When BaRu₂AsP [I4mm] is calculated with HSE, the density of states within about 0.2 eV of the Fermi energy is 0.251 states/eV per atom.
When TiPdZn₂ [Pmmn] is calculated with r²SCAN, the density of states within about 0.2 eV of the Fermi energy is 0.460 states/eV per atom.
We ran v2-sregTM on Cr2InB2 [Cmmm] (+4.5% uniaxial strain along [010], other dimensions held) and found that its density of states within about 0.2 eV of the Fermi energy is 0.753 states/eV per atom.
When Fe5NiGa2 [I4/mmm] is calculated with r2SCAN+rVV10, the density of states within about 0.2 eV of the Fermi energy is 0.545 states/eV per atom, the spin polarization near the Fermi level is -55.68 % and the largest atomic spin magnetic moment is 2.677 μ_B.
When epsilon-TiO ((0001)-plane biaxial strain: +1.5%) is calculated with GGA-PBEsol, the density of states within about 0.2 eV of the Fermi energy is 0.148 states/eV per atom, the strain energy per atom is 6.440 meV atom⁻¹ and the average in-plane stress (tensile positive) is 6.701 GPa.
When NbTa₃CN₃ [P3m1] is calculated with AM05, the density of states within about 0.2 eV of the Fermi energy is 0.341 states/eV per atom.
When CaYPd₄In₂ [P-6m2] is calculated with LDA, the density of states within about 0.2 eV of the Fermi energy is 0.523 states/eV per atom.
When WO₂ [Fm-3m] is calculated with WC, the density of states within about 0.2 eV of the Fermi energy is 1.459 states/eV per atom and the mean carrier speed at the Fermi energy is 2.064 10⁵ m/s.
When ScZrSnN [P-3m1] is calculated with r2SCAN+SOC, the density of states within about 0.2 eV of the Fermi energy is 0.330 states/eV per atom.
When Ti₂NbIn [Fm-3m] is calculated with r2SCAN+D3(BJ), the density of states within about 0.2 eV of the Fermi energy is 0.829 states/eV per atom, the mean carrier speed at the Fermi energy is 3.824 10⁵ m/s, the Drude plasma energy ħω_p averaged over directions is 4.395 eV and the orientationally averaged ρλ figure of merit is 10.23 10⁻¹⁶ Ω m².
When Sc₂SeP [P6₃/mmc] is calculated with r²SCAN, the density of states within about 0.2 eV of the Fermi energy is 0.460 states/eV per atom.
We ran r²SCAN on BaGeP [P-6m2] and found that its density of states within about 0.2 eV of the Fermi energy is 0.416 states/eV per atom, its mean carrier speed at the Fermi energy is 6.856 10⁵ m/s, its Drude plasma energy ħω_p averaged over directions is 4.784 eV, its Drude ħω_p (ab-plane component) is 5.405 eV, its Drude plasma energy ħω_p along the c axis is 3.198 eV and its orientationally averaged ρλ figure of merit is 16.97 10⁻¹⁶ Ω m².